Simulation summary

According to r²SCAN, rhombohedral CaGa2SnO6 (space group No. 148) has a band gap pressure coefficient of 48.4 meV/GPa, a calculated dE_g/d ln V of -5.38 eV, a calculated volume deformation potential of the minimum direct band gap of -5.54 eV and a bulk modulus of elasticity of 111 GPa.
According to r²SCAN, elpasolite Cs2NaYF6 has a band gap pressure coefficient of 169 meV/GPa, a calculated dE_g/d ln V of -6.46 eV, a calculated volume deformation potential of the minimum direct band gap of -6.46 eV and a bulk modulus of elasticity of 38.2 GPa.
At the r²SCAN+rVV10 level, tetragonal Ga2Te5 (space group No. 87) shows a band gap pressure coefficient of -93.4 meV/GPa, a calculated dE_g/d ln V of 2.16 eV, a calculated volume deformation potential of the minimum direct band gap of 2.78 eV and a bulk modulus of elasticity of 23.1 GPa.
According to r²SCAN, monoclinic Y4CuO7 (space group No. 12) has a band gap pressure coefficient of -1.5 meV/GPa, a calculated dE_g/d ln V of 0.20 eV, a calculated volume deformation potential of the minimum direct band gap of 0.13 eV, a d ln M/d ln V of 0.34 and a bulk modulus of elasticity of 133 GPa.
At the r²SCAN level, cubic CaHfF6 shows a band gap pressure coefficient of 38.1 meV/GPa, a calculated dE_g/d ln V of -2.36 eV, a calculated volume deformation potential of the minimum direct band gap of -2.36 eV and a bulk modulus of elasticity of 62.1 GPa.
At the r²SCAN+U+rVV10 level, monoclinic Na2Co(H2P2O7)2·4H2O (space group No. 11) shows a band gap pressure coefficient of -9.9 meV/GPa, a calculated dE_g/d ln V of 0.30 eV, a calculated volume deformation potential of the minimum direct band gap of 0.31 eV, a d ln M/d ln V of 0.00 and a bulk modulus of elasticity of 30.2 GPa.
According to r²SCAN, trigonal CsLu(SeO4)2 (space group No. 147) has a band gap pressure coefficient of 38.9 meV/GPa, a calculated dE_g/d ln V of -0.62 eV, a calculated volume deformation potential of the minimum direct band gap of -0.06 eV and a bulk modulus of elasticity of 15.9 GPa.
According to r²SCAN, monoclinic CuPd2O5 (space group No. 15) has a band gap pressure coefficient of 5.2 meV/GPa, a calculated dE_g/d ln V of -0.95 eV, a calculated volume deformation potential of the minimum direct band gap of -0.96 eV, a d ln M/d ln V of 0.17 and a bulk modulus of elasticity of 183 GPa.